## gaseous CoCp(chd), name: (1,3-cyclohexadiene)(cyclopentadienyl)cobalt
ωB97X-D3(BJ) results
net atomic charge of cobalt in the Hirshfeld scheme: 0.09 e
sum of Hirshfeld atomic charges over the C5H5 ligand: -0.02 e
Hirshfeld charge on the 1,3-cyclohexadiene ligand: -0.07 e